DFT results

According to optB88-vdW//rev-vdW-DF2, SiCl3 adsorbed on Si-terminated tetragonal MoSi2(112) precovered with 12.1 O per nm² (1.24 nm² cell) (remark: the same calculation in rev-vdW-DF2 missed its lab check on clean surfaces; the surface itself rearranges; the layer rearranges into a lower form than its reference; may include a further rebuilding of the surface) has a formation energy (against HCl(g), SiH4(g) and H2(g)) of -3.21 eV.

At the rev-vdW-DF2 level, adsorbed SiCl₂CH₂CHCH₂ on Ni–Si-terminated NiSi(010) (lattice constants ordered b < a < c) (remark: this method missed its lab check) shows a formation energy (against CH4(g), SiH4(g), HCl(g) and H2(g)) of -1.39 eV.

At the optB88-vdW//rev-vdW-DF2 level, Al(CH3CH(CH2)CH3)Cp adsorbed on Al/Ir-terminated IrAl(110) (remark: the same calculation in rev-vdW-DF2 missed its lab check) shows a formation energy (against Al(s), CH4(g) and H2(g)) of 5.19 eV.

According to DD-PBE0, nitrogen substituting for oxygen in amorphous indium gallium zinc oxide (In:Ga:Zn = 3:2:1) (at an O site originally bonded to In at 2.08 Å, In at 2.13 Å, In at 2.27 Å, Fermi level at the conduction band minimum, against ½N2 and ½O2) (remark: a learned potential made the glass; not checked against measurements, and a related check on crystals missed; one site in one model) has a formation energy (charge +1) of 5.46 eV and a formation energy (charge -1) of 3.25 eV.

At the r2SCAN+rVV10//rev-vdW-DF2 level, CH₂CHCHC(ads) on RhAl(110) with Al/Rh termination (remark: the same calculation in rev-vdW-DF2 missed its lab check) shows a formation energy (against CH4(g) and H2(g)) of 5.21 eV.

At the rev-vdW-DF2 level, CHCHCHCCH adsorbed on Ru(10-11) (remark: this method missed its lab check) shows a formation energy (against CH4(g) and H2(g)) of 3.49 eV.

According to r2SCAN+rVV10//rev-vdW-DF2, Ir(cyclo[CCH2CH2CHCHCH2CH2CH])(EtCp) adsorbed on Ir(211) (remark: the same calculation in rev-vdW-DF2 missed its lab check) has a formation energy (against Ir(s), CH4(g) and H2(g)) of 11.32 eV.

According to rev-vdW-DF2, CH₂NCH(ads) on CoAl(110) with Al/Co termination (remark: this method missed its lab check) has a formation energy (against CH4(g), NH3(g) and H2(g)) of 2.30 eV.

According to r2SCAN+rVV10//rev-vdW-DF2, CH3CHOH adsorbed on Mo(110) precovered with 5.3 Br per nm² (1.12 nm² cell) (remark: the same calculation in rev-vdW-DF2 missed its lab check on clean surfaces; the layer rearranges into a higher form than its reference, and a lower one may exist) has a formation energy (against CH4(g), H2O(g) and H2(g)) of 1.69 eV and a change in adsorption energy from the clean surface (positive if weaker) of 0.66 eV.

At the HSE06 level, H_i near the SiO₂/4H-SiC interface, polar (0001) and (000-1) faces (1.5 Å into the amorphous SiO2 from interface 2, the C face, (000-1), of 4H-SiC against SiO2, bonded to 2 O at charge +1, bonded to 1 O at charge -1, Fermi level at the VBM of 4H-SiC, against H2 molecules) (remark: one site in one model; the H stays a proton, with its electrons on the stack's own atoms; not checked against measurements) shows a formation energy (charge 0) of 1.14 eV.

According to HSE06 (relaxed in HSE06), interstitial O in amorphous In-Ga-Zn-O with an In:Ga:Zn atomic ratio of 2:1:1 (at a site where it rests at charge 0 as a peroxide ion, with O bonded to In at 2.25 Å, In at 2.30 Å, In at 2.63 Å, and O bonded to In at 2.18 Å, In at 2.29 Å, In at 2.30 Å, Fermi level at the conduction band minimum, against ½O2) (remark: a learned potential made the glass; not checked against measurements, and a related check on crystals missed; one site in one model; includes a lasting rearrangement of the glass) has a formation energy (charge 0) of 1.05 eV, a formation energy (charge -1) of 0.38 eV and a formation energy (charge -2) of -1.06 eV.

According to r²SCAN, N_O in low-density a-InGaZnO₄ (5.24 g/cm³) (at an O site originally bonded to Ga at 1.81 Å, Ga at 1.86 Å, Zn at 2.00 Å, Fermi level at the conduction band minimum, against ½N2 and ½O2) (remark: a learned potential made the glass; not checked against measurements, and a related check on crystals missed; one site in one model; includes a lasting rearrangement of the glass) has a formation energy (charge +1) of 5.86 eV.

According to DD-PBE0, nitrogen substituting for oxygen in amorphous indium gallium zinc oxide (In:Ga:Zn = 1:4:1) (at an O site originally bonded to Ga at 1.82 Å, Ga at 1.83 Å, Zn at 2.02 Å, Fermi level at the conduction band minimum, against ½N2 and ½O2) (remark: a learned potential made the glass; not checked against measurements, and a related check on crystals missed; one site in one model; includes a lasting rearrangement of the glass) has a formation energy (charge +1) of 6.15 eV.

At the optB88-vdW//rev-vdW-DF2 level, Al(acac)(CH₃) adspecies on the (111) surface of Al/Sc-terminated Al₃Sc (acac: acetylacetonate) (remark: the same calculation in rev-vdW-DF2 missed its lab check; some starts fell apart, so it may be short-lived) shows a formation energy (against Al(s), CH4(g), H2O(g) and H2(g)) of 2.40 eV.

According to r²SCAN, near-interface oxygen vacancy in a-Al₂O₃/a-InGaZnO₄ (2.5 Å into the amorphous InGaZnO4 from interface 2, at a site bonded to 1 Ga + 2 In + 1 Zn, Fermi level at the VBM of amorphous InGaZnO4, against O2 molecules) (remark: one site in one model; not converged with the cell's size; not checked against measurements) has a formation energy (charge 0) of 3.85 eV.

At the r²SCAN level, interstitial O in amorphous In-Ga-Zn-O with an In:Ga:Zn atomic ratio of 1:3:6 (at a site where it rests at charge 0 as a peroxide ion, with O bonded to Ga at 1.94 Å, Ga at 1.97 Å, Zn at 2.35 Å, and O bonded to Zn at 2.06 Å, Zn at 2.32 Å, Zn at 2.49 Å, Fermi level at the conduction band minimum, against ½O2) (remark: a learned potential made the glass; not checked against measurements, and a related check on crystals missed; one site in one model; the holes would rather be in the valence band) shows a formation energy (charge 0) of 0.97 eV.

At the r2SCAN+rVV10//rev-vdW-DF2 level, atomic Si adsorbate/Co(0001) system (remark: the same calculation in rev-vdW-DF2 missed its lab check) shows a formation energy (against SiH4(g) and H2(g)) of -0.19 eV.

According to r²SCAN, interstitial O in non-crystalline In-Zn oxide of metal ratio In:Zn = 2:1 (at a site where it rests at charge 0 as a peroxide ion, with O bonded to In at 2.26 Å, In at 2.31 Å, In at 2.34 Å, and O bonded to In at 2.22 Å, In at 2.33 Å, Zn at 2.47 Å, Fermi level at the conduction band minimum, against ½O2) (remark: a learned potential made the glass; not checked against measurements, and a related check on crystals missed; one site in one model) has a formation energy (charge 0) of 0.37 eV and a formation energy (charge -2) of -0.60 eV.

At the r²SCAN level, Cl at an interstitial site in a-Ga₂O₃ (at a site where it rests at charge -1 as a chloride ion, with Cl bonded to Ga at 2.20 Å, Fermi level at the conduction band minimum, against ½Cl2) (remark: a learned potential made the glass; not checked against measurements; one site in one model) shows a formation energy (charge -1) of -1.57 eV.

At the RPBE//rev-vdW-DF2 level, AlH2 adsorbed on Pt(111) (remark: the same calculation in rev-vdW-DF2 missed its lab check; a bond is so stretched that an adsorbate may be little more than its pieces) shows a formation energy (against Al(s) and H2(g)) of -1.41 eV.

At the r2SCAN+rVV10//rev-vdW-DF2 level, CH2CH adsorbed on Al-terminated γ-TiAl(110) (remark: the same calculation in rev-vdW-DF2 missed its lab check; the slab's lower magnetic state isn't used) shows a formation energy (against CH4(g) and H2(g)) of 2.11 eV.

According to rev-vdW-DF2, CHCHC* on Rh(211) (remark: this method missed its lab check) has a formation energy (against CH4(g) and H2(g)) of 2.39 eV.

According to r²SCAN, interstitial-type O defect near the boundary of non-crystalline HfO₂ on non-crystalline InGaZn₄O₇ (0.5 Å into the amorphous InGaZn4O7 from interface 1, bonded to 1 Ga + 1 Hf + 1 O at charge 0, bonded to 1 Ga + 1 Hf + 2 Zn at charge -2, Fermi level at the VBM of amorphous InGaZn4O7, against O2 molecules) (remark: one site in one model; not checked against measurements) has a formation energy (charge 0) of 0.33 eV, a formation energy (charge -1) of 1.33 eV and a formation energy (charge -2) of 2.29 eV.

According to HSE06 (relaxed in HSE06), interstitial H in non-crystalline Ga-Zn oxide of metal ratio Ga:Zn = 1:5 (mean over sites, Fermi level at the conduction band minimum, against ½H2) (remark: a learned potential made the glass; not checked against measurements) has a formation energy (charge +1) of -0.46 eV and a formation energy (charge -1, counting only the hydride at -1) of 0.54 eV.